Calculated properties

At the r²SCAN+D3(BJ) level, MgZn4SeS2Te2 in Cm (remark: doubtful: it includes the strain energy of another functional's geometry) shows an energy of mixing from MgZn4Se3Te2 and MgZn4S3Te2 in the Cm structure of -5.918 meV/atom.